Calculated properties

We ran r²SCAN+rVV10 on a shorted capacitor of wurtzite GaN (0001) between N-ended MoN(0001) electrodes (8 cation planes thick, NiAs-type MoN strained to fit the film, abrupt single-domain model, planes counted from the interface that the polarization points away from) (remark: not checked against measurements; an electrode reconstructed) and found that its mean QTAIM charge of the cations in cation plane 7 is 1.62 e and its mean QTAIM charge of the cations in cation plane 8 is 1.68 e.
When a shorted capacitor of polar (Pca21) Hf0.5Zr0.5O2 (001) between Mo(110) electrodes (8 cation planes thick, ordered alloy, bcc Mo strained to fit the film, abrupt single-domain model, polarization counted from cubic fluorite, with 1/6 O added for each outermost cation at its top interface, polarized away from the top interface, planes counted from the interface that the polarization points away from) is calculated with r²SCAN+rVV10 (remark: not checked against measurements), the mean QTAIM charge of the cations in cation plane 7 is 2.66 e and the mean QTAIM charge of the cations in cation plane 8 is 2.27 e.
We ran r²SCAN+rVV10 on a short-circuited Fe(001)/BaTiO3(001)/Fe(001) capacitor with a tetragonal P4mm film (17 cation planes thick, ending in TiO2, bcc Fe strained to fit the film, abrupt single-domain model, planes counted from the interface that the polarization points away from) (remark: not checked against measurements) and found that its mean QTAIM charge of the cations in cation plane 7 is 2.29 e, its mean QTAIM charge of the cations in cation plane 8 is 1.56 e, its mean QTAIM charge of the cations in cation plane 9 is 2.29 e, its mean QTAIM charge of the cations in cation plane 10 is 1.56 e, its mean QTAIM charge of the cations in cation plane 11 is 2.29 e and its mean QTAIM charge of the cations in cation plane 12 is 1.56 e.
We ran r²SCAN+rVV10 on a (001)-oriented SrRuO3/P4mm-PbTiO3/SrRuO3 heterostructure with SrO-terminated electrodes under short-circuit boundary conditions (17 cation planes thick, ending in TiO2, cubic perovskite SrRuO3 strained to fit the film, abrupt single-domain model, with Hf in place of all the outermost cations at its top interface, polarized toward the top interface, planes counted from the interface that the polarization points away from) (remark: not checked against measurements) and found that its mean QTAIM charge of the cations in cation plane 7 is 2.31 e, its mean QTAIM charge of the cations in cation plane 8 is 1.44 e, its mean QTAIM charge of the cations in cation plane 9 is 2.31 e, its mean QTAIM charge of the cations in cation plane 10 is 1.44 e, its mean QTAIM charge of the cations in cation plane 11 is 2.31 e and its mean QTAIM charge of the cations in cation plane 12 is 1.44 e.
When a short-circuited TaC(111)/Al0.75Sc0.25N(0001)/TaC(111) capacitor with a wurtzite film and Ta-terminated electrodes (t = 8 cation layers, ordered zigzag chains of minority cations, TaC (B1) strained to film, monodomain, abrupt interfaces, layers numbered along +P) is calculated with r²SCAN+rVV10 (remark: not checked against measurements), the mean QTAIM charge of the cations in cation plane 7 is 2.26 e and the mean QTAIM charge of the cations in cation plane 8 is 1.73 e.
When ferroelectric orthorhombic (Pca2_1) Hf0.5Zr0.5O2(001) sandwiched between short-circuited Si-terminated WSi2(001) electrodes (8 cation planes thick, ordered alloy, tetragonal WSi2 strained to fit the film, abrupt single-domain model, polarization counted from cubic fluorite, polarized from bottom to top, with one O moved from the film's outermost layer into the electrode at the top interface, one per 53 Å², neutral cell, planes counted from the interface that the polarization points away from) is calculated with r²SCAN+rVV10 (remark: not checked against measurements), the mean QTAIM charge of the cations in cation plane 7 is 2.66 e and the mean QTAIM charge of the cations in cation plane 8 is 2.26 e.
When a shorted capacitor of wurtzite AlN (0001) between Pt(111) electrodes (10 cation planes thick, fcc Pt strained to fit the film, abrupt single-domain model, planes counted from the interface that the polarization points away from) is calculated with r²SCAN+rVV10 (remark: not checked against measurements; an electrode reconstructed), the mean QTAIM charge of the cations in cation plane 7 is 2.40 e, the mean QTAIM charge of the cations in cation plane 8 is 2.40 e, the mean QTAIM charge of the cations in cation plane 9 is 2.40 e and the mean QTAIM charge of the cations in cation plane 10 is 2.35 e.
We ran r²SCAN+rVV10 on a wurtzite Ga0.67Sc0.33N(0001) capacitor with short-circuited Al(111) electrodes (8 cation planes thick, ordered alloy with zigzag chains of the rarer cation, fcc Al strained to fit the film, single domain, planes counted from the interface that the polarization points away from) (remark: not checked against measurements; an electrode reconstructed; an interface reacted) and found that its mean QTAIM charge of the cations in cation plane 7 is 1.70 e and its mean QTAIM charge of the cations in cation plane 8 is 1.31 e.
When a shorted capacitor of wurtzite Al0.67Sc0.33N (0001) between N-ended TiN(111) electrodes (8 cation planes thick, ordered alloy with zigzag chains of the rarer cation, rock-salt TiN strained to fit the film, abrupt single-domain model, planes counted from the interface that the polarization points away from) is calculated with r²SCAN+rVV10 (remark: not checked against measurements; the electrode is strained by up to 5.6%), the mean QTAIM charge of the cations in cation plane 7 is 2.23 e and the mean QTAIM charge of the cations in cation plane 8 is 2.24 e.
When a short-circuited Pt(001)/PbTiO3(001)/Pt(001) capacitor with a tetragonal P4mm film (17 cation planes thick, ending in PbO, fcc Pt strained to fit the film, abrupt single-domain model, with Sr in place of all the outermost cations at its top interface, polarized away from the top interface, planes counted from the interface that the polarization points away from) is calculated with r²SCAN+rVV10 (remark: not checked against measurements), the mean QTAIM charge of the cations in cation plane 7 is 1.43 e, the mean QTAIM charge of the cations in cation plane 8 is 2.29 e, the mean QTAIM charge of the cations in cation plane 9 is 1.43 e, the mean QTAIM charge of the cations in cation plane 10 is 2.29 e, the mean QTAIM charge of the cations in cation plane 11 is 1.43 e and the mean QTAIM charge of the cations in cation plane 12 is 2.29 e.
When a wurtzite Al0.67Sc0.33N(0001) capacitor with short-circuited Au(111) electrodes (fcc gold constrained to the film's in-plane cell, ordered alloy 8 cationic layers thick with minority cations along zigzag chains, one domain, sharp interfaces, polarization directed away from the electrode next to the first layer) is calculated with r²SCAN+rVV10 (remark: not checked against measurements; an electrode reconstructed), the mean QTAIM charge of the cations in cation plane 7 is 2.24 e and the mean QTAIM charge of the cations in cation plane 8 is 2.20 e.
We ran r²SCAN+rVV10 on a shorted capacitor of tetragonal (P4mm) BaTiO3 (001) between MoO2-ended SrMoO3(001) electrodes (17 cation planes thick, ending in BaO, cubic perovskite SrMoO3 strained to fit the film, abrupt single-domain model, planes counted from the interface that the polarization points away from) (remark: not checked against measurements) and found that its mean QTAIM charge of the cations in cation plane 7 is 1.56 e, its mean QTAIM charge of the cations in cation plane 8 is 2.30 e, its mean QTAIM charge of the cations in cation plane 9 is 1.56 e, its mean QTAIM charge of the cations in cation plane 10 is 2.30 e, its mean QTAIM charge of the cations in cation plane 11 is 1.56 e and its mean QTAIM charge of the cations in cation plane 12 is 2.29 e.
We ran r²SCAN+rVV10 on a short-circuited TiN(111)/Ga0.67Sc0.33N(0001)/TiN(111) capacitor with a wurtzite film and N-terminated electrodes (t = 8 cation layers, ordered zigzag chains of minority cations, TiN (B1) strained to film, monodomain, abrupt interfaces, layers numbered along +P) (remark: not checked against measurements) and found that its mean QTAIM charge of the cations in cation plane 7 is 1.70 e and its mean QTAIM charge of the cations in cation plane 8 is 1.73 e.
When a RuO2(110)/BaTiO3(001)/RuO2(110) capacitor (P4mm film, O-terminated electrodes) under short-circuit conditions (11 cation planes thick, ending in TiO2, rutile RuO2 strained to fit the film, abrupt single-domain model, planes counted from the interface that the polarization points away from) is calculated with r²SCAN+rVV10 (remark: not checked against measurements), the mean QTAIM charge of the cations in cation plane 7 is 2.28 e, the mean QTAIM charge of the cations in cation plane 8 is 1.56 e, the mean QTAIM charge of the cations in cation plane 9 is 2.28 e, the mean QTAIM charge of the cations in cation plane 10 is 1.57 e and the mean QTAIM charge of the cations in cation plane 11 is 2.22 e.
We ran r²SCAN+rVV10 on a short-circuited IrO2(101)/AlN(0001)/IrO2(101) capacitor with a wurtzite film and O-terminated electrodes (8 cation planes thick, rutile IrO2 strained to fit the film, single domain, polarized from bottom to top, with one N moved from the film's outermost layer into the electrode at the bottom interface, one per 50 Å², neutral cell, planes counted from the interface that the polarization points away from) (remark: not checked against measurements; an electrode reconstructed; the vacancy moved or changed its form; the defect is spread over several sites) and found that its mean QTAIM charge of the cations in cation plane 7 is 2.40 e and its mean QTAIM charge of the cations in cation plane 8 is 2.38 e.
When WZ Al0.75Sc0.25N(0001) between Zr-terminated ZrB2(0001) plates with no voltage across them (8 cation planes thick, ordered alloy with zigzag chains of the rarer cation, AlB2-type ZrB2 strained to fit the film, abrupt single-domain model, planes counted from the interface that the polarization points away from) is calculated with r²SCAN+rVV10 (remark: not checked against measurements), the mean QTAIM charge of the cations in cation plane 7 is 2.26 e and the mean QTAIM charge of the cations in cation plane 8 is 1.46 e.